Computed values

With r²SCAN, we obtain for pyrochlore Cu$_2$Hg$_2$SF$_6$ a principal EFG component V$_{zz}$ at the Cu site of -1.55 ×10²¹ V/m², an asymmetry parameter of the electric field gradient at Cu of 0.00, an absolute value of eQV_zz/h at the copper nucleus of 8.24 MHz, a highest Cu NQR frequency of 4.12 MHz, a principal EFG component V$_{zz}$ at the S site of 0.00 ×10²¹ V/m² and a principal EFG component V$_{zz}$ at the F site of 8.81 ×10²¹ V/m².